Computed values

* MnCu3Al4 (space group R-3m): r2SCAN net magnetic moment μ 0.00 Bohr magnetons per atom